Simulation summary

When a Ga atom (bonded to 4 O; 3.17 Å from the defect) at an O vacancy holding one H (charge -1; as H on metal; the missing O was bonded to 2 Ga and 1 Zn; nearest metals Zn at 1.8 Å, Ga at 1.8 Å, Ga at 2.4 Å, Ga at 3.0 Å and Ga at 3.2 Å) in Ga-Zn-O in the amorphous phase (Ga:Zn at. ratio 2:1) is calculated with HSE06 on r²SCAN geometries (remark: such values missed their lab check; a learned potential made the glass; it may ionize in a larger cell; metals trap two of the electrons), the ⁷¹Ga NMR quadrupolar coupling parameter C_Q is 15.9 MHz.